According to PBE+D3, the Hg<sub>6</sub>SeTe<sub>5</sub>(010) surface in Cm (d<sub>slab</sub> = 20.5 Å) has an electron affinity χ of 4.7 eV.